According to PBEsol, Cd4FeOSe4(100) in I-4 (film 18.1 angstroms in thickness) has a magnetization M of 0.4 Bohr magnetons per atom. According to r²SCAN, a neutral Ru-on-Cu antisite defect (Ru_Cu) (site 3 of 3) in RuCu3Zn4 in P4/mmm (32-site supercell, all Δμ = 0 relative to the elemental phases) has an E_f of 0.6 eV. At the r²SCAN level, Mo substituting for W (Mo_W) in WPd2 in I4/mmm (x_Mo = 11.1%) (remark: doubtful) shows a DOS within ~0.4 eV of E_F of 0.656 states/eV per atom. At the r²SCAN level, a neutral Ga vacancy in In2GaSb3 in Cm (30-atom cell) shows an average outward displacement of the defect's nearest neighbors of -0.279 Å and a largest displacement magnitude among host-lattice atoms of 0.336 Å. According to r²SCAN, a neutral missing Ta atom (v_Ta) (site 2 of 2) in Ta4WMo5 in P4/mmm (supercell of 40 atoms) has an average outward displacement of the defect's nearest neighbors of -0.036 Å and a largest displacement magnitude among host-lattice atoms of 0.040 Å. According to r²SCAN, a neutral K self-interstitial (K_i) in K2MgCoH6 in P-3 (supercell of 30 atoms) has a largest displacement magnitude among host-lattice atoms of 1.001 Å. According to BLYP, a neutral Y-on-Zn antisite in Y2FeZnC in P4/mmm (30-atom cell, from the pure elements) (remark: doubtful: it includes the strain energy of another functional's geometry) has an E_f of 2.8 eV. According to PET-OMat-S (machine-learned potential), Pb3SnSe2Te2 in Cm has a lowest optical phonon frequency at Γ (imaginary shown as negative) of 16.81 cm^-1.